Simulation summary

Q: What does rev-vdW-DF2 give for Ni(acac)2 adsorbed on Ni/Si-terminated NiSi(111) precovered with 2.6 H per nm² (1.54 nm² cell, acac: acetylacetonate) (remark: this method missed its lab check on clean surfaces; it binds differently on the clean surface)?
A: The coverage-induced change in adsorption energy from the clean surface (positive if weaker) is -0.02 eV.

Task: estimate the rev-vdW-DF2 result for MoO2I2 adsorbed on Mo(110) precovered with 5.3 I per nm² (1.12 nm² cell) (remark: this method missed its lab check on clean surfaces; the layer rearranges into a higher form than its reference, and a lower one may exist; it may split as it lands).
Answer: coverage-induced change in adsorption energy from the clean surface (positive if weaker) 3.06 eV

Task: estimate the RPBE//rev-vdW-DF2 result for N2O adsorbed on Ru(0001) precovered with 5.9 CH3 per nm² (1.02 nm² cell) (remark: the same calculation in rev-vdW-DF2 missed its lab check on clean surfaces; an adsorbed state may be short-lived).
Answer: coverage-induced change in adsorption energy from the clean surface (positive if weaker) -0.01 eV

Task: estimate the optB88-vdW//rev-vdW-DF2 result for NbF5 on N(CH3)2-covered, Si-terminated NbSi2(10-12) (N(CH3)2 coverage 3.3 nm⁻²) (1.53 nm² cell) (remark: the same calculation in rev-vdW-DF2 missed its lab check on clean surfaces; the surface itself rearranges; an adsorbed state may be short-lived; a ligand has nearly left the adsorbed molecule; the search may have missed a lower arrangement of the layer).
Answer: coverage-induced change in adsorption energy from the clean surface (positive if weaker) -0.28 eV